DFT results

m-hafnium oxide, hydrogen interstitial defect neighboring fluorine at the oxygen position, on the O site with 3 Hf neighbours at a mean 2.08 Å, net spin 0 μB at charge +2 and 1 μB at charge +1 / HSE (remark: one charge is never the lowest (negative U); the pair isn't bound at some charges; such values missed their lab check) / reorganisation energy λ for q = +2, starting at the q = +1 equilibrium geometry 1.02 eV / Huang–Rhys factor S for relaxation in charge state +2 from the geometry of charge state +1 25 / effective phonon energy ħΩ in charge state +2, along the +2/+1 configuration coordinate 33 meV / effective phonon energy ħΩ in charge state +1, along the +2/+1 configuration coordinate 29 meV
bare (111)-oriented iridium surface, C atom (bonded to H and 2 C, and to Ir of the surface; C-C 1.43 to 1.48 Å, C-surface Ir 2.28 Å) of intact adsorbed CpH, coverage 0.98 per nm² / PBEsol ΔSCF on r2SCAN+rVV10 geometries (remark: its lab check passed, but had no case like this) / Fermi-referenced C 1s XPS binding energy calibrated to a single measured peak 284.27 eV